Calculated properties

| Crystal | Symmetry | Case | Theory | Remark | Result |
|---|---|---|---|---|---|
| tetragonal rutile SnO2 | - | indium–niobium defect pair (InSn–NbSn), charge 0, atom: In with 6 O at 2.10 to 2.25 Å, part of the defect | HSE06 ΔSCF on r2SCAN geometries | such values missed their lab check, which had only other elements | In 3d XPS chemical shift vs. In on the Sn site (q = -1) 0.79 eV |
| indium zinc oxide (amorphous, 1 In per 2 Zn) | - | metal atom (of those within 4 Å) whose 1s level changes most at interstitial H (charge +1) | HSE06 ΔSCF on r2SCAN geometries | not checked against measurements; a learned potential made the glass; without the cell's charged background, about 0.2 eV higher per unit of positive charge | In 3d core-level shift (CLS) averaged over 4 In sites and referenced to the mean In binding energy in the defect-free film 0.21 eV; minimum In 3d core-level binding-energy shift over 4 In sites (relative to the In mean in the defect-free film) -0.02 eV; ΔBE(In 3d) relative to the In mean in the defect-free film (max of 4 In sites) 0.48 eV |
| a-In–Ga–Zn–O with cation ratio In:Ga:Zn = 3:1:1 | - | In atom (with a share of the trapped electrons; neighbours O at 2.12, 2.16, 2.33 and 2.39 Å; nearest metal Ga at 2.64 Å; 2.3 Å from the defect) at an O vacancy holding one H (charge -1; as H on metal; the missing O was bonded to 2 In and 2 Zn; nearest metals Zn at 2.0 Å, In at 2.3 Å, In at 2.4 Å, Ga at 2.5 Å and Zn at 2.6 Å) | LAK ΔSCF on r2SCAN geometries | not checked against measurements; a learned potential made the glass; it may ionize in a larger cell; metals trap two of the electrons, and in HSE06 such forms are almost never as stable as charge +1; without the cell's charged background, about 0.2 eV higher per unit of positive charge | XPS chemical shift ΔE_b of the In 3d level relative to its mean in the defect-free film -0.12 eV |
| a-In–Ga–Zn–O with cation ratio In:Ga:Zn = 4:1:1 | - | In atom (neighbours O at 2.10, 2.12, 2.13, 2.15, 2.33 and 2.51 Å; nearest metal Ga at 3.09 Å; 3.2 Å from the defect) at interstitial H (charge +1; as a hydroxyl; nearest metals Ga at 2.4 Å, In at 2.6 Å, In at 2.6 Å, In at 2.9 Å and Ga at 3.2 Å) | r2SCAN ΔSCF | not checked against measurements; a learned potential made the glass; without the cell's charged background, about 0.2 eV higher per unit of positive charge | XPS chemical shift ΔE_b of the In 3d level relative to its mean in the defect-free film 0.21 eV |
| a-In–Ga–Zn–O with cation ratio In:Ga:Zn = 2:1:2 | - | In atom (with a share of the trapped electrons; neighbours O at 2.10, 2.14, 2.16 and 2.47 Å; nearest metal Ga at 2.65 Å; 2.58 Å from the defect) at interstitial H (charge -1; as a hydroxyl; nearest metals Zn at 2.3 Å, In at 2.5 Å, Zn at 2.5 Å, In at 2.6 Å and Ga at 2.7 Å) | HSE06 ΔSCF on r2SCAN geometries | not checked against measurements; a learned potential made the glass; it may ionize in a larger cell; metals trap two of the electrons, and in HSE06 such forms are almost never as stable as charge +1; includes a lasting rearrangement of the glass; without the cell's charged background, about 0.2 eV higher per unit of positive charge | XPS chemical shift ΔE_b of the In 3d level relative to its mean in the defect-free film -1.01 eV |
| a-In–Ga–Zn–O with cation ratio In:Ga:Zn = 10:1:1 | - | In atom (neighbours O at 2.04, 2.08, 2.23, 2.23, 2.27 and 2.52 Å; nearest metal In at 3.11 Å), defect-free, melt-quenched sample 3 | HSE06 ΔSCF on r2SCAN geometries | not checked against measurements; a learned potential made the glass | XPS chemical shift ΔE_b of the In 3d level relative to its mean in the defect-free film -0.15 eV |
| a-InGaZnO4 at a low density of 5.24 g/cm³ | - | In atom (with a share of the trapped electrons; neighbours O at 2.12, 2.20, 2.30 and 2.44 Å; nearest metal Zn at 2.60 Å; 1.69 Å from the defect) at an O vacancy (charge 0; the missing O was bonded to 1 In, 1 Ga and 1 Zn; nearest metals Zn at 1.7 Å, In at 1.7 Å, Ga at 2.8 Å, In at 3.1 Å and Ga at 3.3 Å) | HSE06 ΔSCF on r2SCAN geometries | not checked against measurements; a learned potential made the glass | XPS chemical shift ΔE_b of the In 3d level relative to its mean in the defect-free film -0.42 eV |
| amorphous In-Ga-Zn oxide (In:Ga:Zn = 3:1:2) | - | In atom (neighbours O at 2.11, 2.12, 2.12, 2.19, 2.30 and 2.33 Å; nearest metal Zn at 3.17 Å), defect-free, quenched sample 3 | r2SCAN ΔSCF | not checked against measurements; a learned potential made the glass | XPS chemical shift ΔE_b of the In 3d level relative to its mean in the defect-free film -0.34 eV |
| a-HfO2-coated a-In2O3 | - | In atom (bonded to 4 O at 2.06 to 2.16 Å; 0.9 Å into the amorphous HfO2 from the interface) in a stack | r2SCAN ΔSCF on HSE06 geometries | atoms' shifts narrowly missed their lab check; one small model of the interface; includes this model's interface dipole | indium 3d binding energy minus its average over the interior of the amorphous In2O3 layer 0.28 eV |
| amorphous In-Ga-Zn oxide (In:Ga:Zn = 2:2:1) | - | In atom (with a share of the trapped electrons; neighbours O at 2.15, 2.17, 2.20 and 2.34 Å; nearest metal In at 2.85 Å; 2.62 Å from the defect) at interstitial H (charge -1; as a hydroxyl; nearest metals Ga at 2.4 Å, In at 2.6 Å, In at 2.6 Å, In at 2.6 Å and In at 2.9 Å) | HSE06 ΔSCF on r2SCAN geometries | not checked against measurements; a learned potential made the glass; it may ionize in a larger cell; metals trap two of the electrons, and in HSE06 such forms are almost never as stable as charge +1; without the cell's charged background, about 0.2 eV higher per unit of positive charge | XPS chemical shift ΔE_b of the In 3d level relative to its mean in the defect-free film -0.61 eV |
| a-In–Ga–Zn–O with cation ratio In:Ga:Zn = 3:2:1 | - | In atom (with a share of the trapped electrons; neighbours O at 2.10, 2.13, 2.35 and 2.41 Å; nearest metal In at 2.89 Å; 2.85 Å from the defect) at interstitial H (charge -1; as a hydroxyl; nearest metals Zn at 2.3 Å, In at 2.5 Å, Ga at 2.6 Å, In at 2.8 Å and In at 3.4 Å) | r2SCAN ΔSCF | not checked against measurements; a learned potential made the glass; it may ionize in a larger cell; metals trap two of the electrons, and in HSE06 such forms are almost never as stable as charge +1; without the cell's charged background, about 0.2 eV higher per unit of positive charge | XPS chemical shift ΔE_b of the In 3d level relative to its mean in the defect-free film -0.84 eV |
| bixbyite In2O3 | Ia-3 | Al on In's site next to interstitial H, charge +1, on the In site with 6 O at 2.18 Å, atom: In with 6 O at 2.10 to 2.62 Å, 3.4 Å from the defect | PBEsol ΔSCF on r2SCAN geometries | such values missed their lab check, which had only other elements | In 3d core-level shift relative to the same site in the perfect crystal 0.64 eV; In 3d BE shift referenced to the mean over In sites in the pristine host 0.65 eV |
| indium gallium oxide (amorphous, 3 In per 1 Ga) | - | In atom (neighbours O at 2.03, 2.08, 2.11, 2.12 and 2.31 Å; nearest metal In at 3.19 Å; 2.42 Å from the defect) at an O vacancy (charge +2; the missing O was bonded to 4 In; nearest metals In at 2.4 Å, In at 2.5 Å, In at 2.6 Å, In at 3.1 Å and In at 3.2 Å) | LAK ΔSCF on r2SCAN geometries | not checked against measurements; a learned potential made the glass; includes a lasting rearrangement of the glass; without the cell's charged background, about 0.2 eV higher per unit of positive charge | XPS chemical shift ΔE_b of the In 3d level relative to its mean in the defect-free film -0.06 eV |
| a-Al2O3-coated a-InGaZnO4 | - | In atom (bonded to 4 O at 2.05 to 2.18 Å and 1 N at 2.19 Å; bonded to the added N; 1.0 Å into the amorphous InGaZnO4 from the interface) at an O vacancy with added N (charge +2; spin moment 1 μB; 2.6 Å into the amorphous InGaZnO4 from the interface) in a stack | r2SCAN ΔSCF on HSE06 geometries | atoms' shifts narrowly missed their lab check; one small model of the interface; the mean of any spin-split line; includes a wider rearrangement of the stack; atoms move off their sites | In 3d BE shift vs. the same atom without the defect -0.14 eV |
| a-In–Ga–Zn–O with cation ratio In:Ga:Zn = 1:3:2 | - | In atom (with a share of the trapped electrons; neighbours O at 2.25, 2.30, 2.35, 2.56 and 2.64 Å; nearest metal Zn at 2.84 Å; 3.27 Å from the defect) at interstitial H (charge -1; as a hydroxyl; nearest metals Ga at 2.3 Å, Zn at 2.6 Å, Ga at 2.7 Å, Zn at 2.9 Å and Zn at 3.3 Å) | LAK ΔSCF on r2SCAN geometries | not checked against measurements; a learned potential made the glass; metals trap two of the electrons, and in HSE06 such forms are almost never as stable as charge +1; without the cell's charged background, about 0.2 eV higher per unit of positive charge | XPS chemical shift ΔE_b of the In 3d level relative to its mean in the defect-free film -0.44 eV |
| amorphous In-Ga-Zn oxide (In:Ga:Zn = 4:2:3) | - | In atom (neighbours O at 2.04, 2.07, 2.11, 2.19 and 2.34 Å; nearest metal Ga at 3.31 Å; 2.31 Å from the defect) at an O vacancy (charge +2; the missing O was bonded to 3 In; nearest metals In at 2.3 Å, In at 2.4 Å, In at 2.7 Å, Ga at 3.0 Å and Zn at 3.1 Å) | LAK ΔSCF on r2SCAN geometries | not checked against measurements; a learned potential made the glass; includes a lasting rearrangement of the glass; without the cell's charged background, about 0.2 eV higher per unit of positive charge | XPS chemical shift ΔE_b of the In 3d level relative to its mean in the defect-free film 0.58 eV |
| a-SiO2/a-InGaZnO4 stack (model 2) | - | In atom (bonded to 5 O at 2.12 to 2.19 Å and 1 F at 2.36 Å; bonded to the added F; 1.8 Å into the amorphous InGaZnO4 from the interface) at an O vacancy with added 2 F (charge 0; 1.5 Å into the amorphous InGaZnO4 from the interface) in a stack | PBEsol ΔSCF on HSE06 geometries | atoms' shifts narrowly missed their lab check; one small model of the interface; includes a wider rearrangement of the stack | In 3d BE shift vs. the same atom without the defect 0.58 eV; initial-state contribution to the In 3d core-level shift relative to the same atom without the defect 0.56 eV; contribution of final-state screening to the indium 3d XPS shift compared with the same atom without the defect 0.02 eV |
| indium zinc oxide (amorphous, 1 In per 1 Zn) | - | In atom (neighbours O at 2.01, 2.07, 2.10, 2.24 and 2.35 Å; nearest metal Zn at 2.99 Å), defect-free, melt-quenched sample 2 | LAK ΔSCF on r2SCAN geometries | not checked against measurements; a learned potential made the glass | XPS chemical shift ΔE_b of the In 3d level relative to its mean in the defect-free film 0.04 eV |
| a-In–Ga–Zn–O with cation ratio In:Ga:Zn = 2:1:1 | - | In atom (with a share of the trapped electrons; neighbours O at 2.14, 2.16 and 2.22 Å; nearest metal In at 2.72 Å; 3.39 Å from the defect) at interstitial H (charge -1; as a hydroxyl; nearest metals Zn at 2.5 Å, Zn at 2.6 Å, Ga at 2.7 Å, In at 2.8 Å and Ga at 3.0 Å) | LAK ΔSCF on r2SCAN geometries | not checked against measurements; a learned potential made the glass; the structure isn't a minimum in HSE06; metals trap two of the electrons, and in HSE06 such forms are almost never as stable as charge +1; includes a lasting rearrangement of the glass; without the cell's charged background, about 0.2 eV higher per unit of positive charge | XPS chemical shift ΔE_b of the In 3d level relative to its mean in the defect-free film 0.00 eV |
| a-In–Ga–Zn–O with cation ratio In:Ga:Zn = 5:1:3 | - | In atom (with a share of the trapped electrons; neighbours O at 2.15, 2.19, 2.23 and 2.34 Å; nearest metal Zn at 2.61 Å; 3.88 Å from the defect) at interstitial H (charge -1; as a hydroxyl; nearest metals Zn at 2.3 Å, Zn at 2.6 Å, Zn at 2.6 Å, In at 2.7 Å and Ga at 3.0 Å) | LAK ΔSCF on r2SCAN geometries | not checked against measurements; a learned potential made the glass; it may ionize in a larger cell; metals trap two of the electrons, and in HSE06 such forms are almost never as stable as charge +1; without the cell's charged background, about 0.2 eV higher per unit of positive charge | XPS chemical shift ΔE_b of the In 3d level relative to its mean in the defect-free film -0.25 eV |
| amorphous In-Ga oxide (In:Ga = 1:1) | - | In atom (with a share of the trapped electrons; neighbours O at 2.12, 2.32, 2.37, 2.42 and 2.51 Å; nearest metal In at 2.93 Å; 1.87 Å from the defect) at an O vacancy holding one H (charge -1; as H on metal; the missing O was bonded to 3 In; nearest metals In at 1.7 Å, In at 1.9 Å, In at 2.4 Å, Ga at 3.4 Å and In at 3.4 Å) | r2SCAN ΔSCF | not checked against measurements; a learned potential made the glass; metals trap two of the electrons, and in HSE06 such forms are almost never as stable as charge +1; without the cell's charged background, about 0.2 eV higher per unit of positive charge | XPS chemical shift ΔE_b of the In 3d level relative to its mean in the defect-free film -0.23 eV |
| InP | - | vacancy–hydrogen defect pair (V_P–H_i), charge +2, atom: In with 1 H at 1.86 Å and 3 P at 2.56 Å, 1.9 Å from the defect | r2SCAN ΔSCF | such values missed their lab check, which had only other elements; one k-point can split like atoms by about 0.3 eV | change in indium 3d binding energy from its perfect-crystal value 0.53 eV; initial-state contribution to the In 3d core-level shift relative to the perfect crystal 0.49 eV; screening contribution to the In 3d binding-energy shift with respect to the pristine crystal 0.04 eV |
| a-In–Ga–Zn–O with cation ratio In:Ga:Zn = 2:1:3 | - | In atom (neighbours O at 2.05, 2.10, 2.17, 2.18 and 2.20 Å; nearest metal Zn at 3.00 Å; 3.73 Å from the defect) at interstitial H (charge +1; as a hydroxyl; nearest metals Zn at 2.3 Å, Zn at 2.3 Å, Zn at 2.7 Å, Zn at 2.7 Å and Ga at 2.8 Å) | r2SCAN ΔSCF | not checked against measurements; a learned potential made the glass; without the cell's charged background, about 0.2 eV higher per unit of positive charge | XPS chemical shift ΔE_b of the In 3d level relative to its mean in the defect-free film -0.01 eV |
| a-In–Ga–Zn–O with cation ratio In:Ga:Zn = 5:1:6 | - | metal atom (of those within 4 Å) whose 1s level changes most at an O vacancy (charge +2) | HSE06 ΔSCF on r2SCAN geometries | not checked against measurements; a learned potential made the glass; without the cell's charged background, about 0.2 eV higher per unit of positive charge; some sites aren't minima in HSE06; some sites include a lasting rearrangement of the glass | In 3d core-level shift (CLS) averaged over 8 In sites and referenced to the mean In binding energy in the defect-free film 0.39 eV; minimum In 3d core-level binding-energy shift over 8 In sites (relative to the In mean in the defect-free film) 0.07 eV; ΔBE(In 3d) relative to the In mean in the defect-free film (max of 8 In sites) 0.70 eV; average In 3d binding energy shift of the 4 In atoms coordinated by 4 O, with respect to the In average in the defect-free film 0.48 eV; average In 3d binding energy shift of the 3 In atoms coordinated by 5 O, with respect to the In average in the defect-free film 0.35 eV |